Simulation summary

MnNi₂Cu (space group I4/mmm) was studied in PBEsol, where its magnetic moment equals 0.96 Bohr magnetons per atom.
Within HSE06, the (11-20) surface of Ca2Cu2AsSb (space group P-6m2) (4.3 Å film) is found to have a theoretical energy gap of 1.54 eV.